Simulation summary

At the r²SCAN level, MnRu3 (Pmmn) shows a volume per atom of 13.4 Å^3/atom.